Simulation summary

1. AlP (aluminum phosphide) (P42/mnm), +1.5% biaxial strain in the (100) plane: DFT-LDA static permittivity 10.6; vs lab value: unstrained AlP (F-43m): static permittivity 9.8 (300 K)
2. BaZnO2 (Cmcm), -1% biaxial strain in the (010) plane: r2SCAN meta-GGA static permittivity 16.5